Computed values

Compound; Case; Method; Remark; Energy of the +2/+1 transition level relative to the valence-band edge of InAs [eV]; Energy of the +2/0 transition level relative to the valence-band edge of InAs [eV]; Energy of the +1/0 transition level relative to the valence-band edge of InAs [eV]
an As vacancy with added F near the interface of Al2O3 on In-terminated InAs(001); 2.0 Å into the InAs from interface 1, the upper cation-terminated (001) face of InAs against Al2O3; HSE06; "one site in one model; one charge is only metastable; includes a wider rearrangement of the stack; its depth differs with its charge; this method missed its lab check"; 0.75; 0.61; 0.47